DFT results

Formula; Symmetry; Method; Formation energy [eV per atom]
CsZnAs; Cmce; r2SCAN+rVV10; -0.57